Calculated properties

When Mn6Fe4CoGe [#38] is calculated with optPBE-vdW (remark: doubtful: it includes the strain energy of another functional's geometry), the formation energy referenced to the Cmmm phases of Mn6Co5Ge and Mn6Fe5Ge is 14.12 meV atom⁻¹.